Calculated properties

When Ba3Cu2Si4 (C2/m) is calculated with PET-OMat-S (machine-learned potential) (remark: without LO-TO splitting), the highest zone-center phonon is 364 cm-1.